IrCo6Ti5 (Cmmm)
functional: SevenNet-l3i5 (machine-learned potential)
lowest Γ-point phonon frequency excluding acoustic modes (imaginary reported as negative): 69.61 cm-1

NiTlTe (C2/m, #12)
functional: DFT-PBEsol
lowest Γ-point phonon frequency excluding acoustic modes (imaginary reported as negative): 50.45 cm-1

Ba5Ga5Cd (P-6m2, #187)
functional: PET-OMAD-S (machine-learned potential)
lowest Γ-point phonon frequency excluding acoustic modes (imaginary reported as negative): 37.27 cm-1

C6ClI2N3O6 (C2)
functional: SevenNet-0+D3(BJ) (machine-learned potential)
lowest Γ-point phonon frequency excluding acoustic modes (imaginary reported as negative): 16.44 cm-1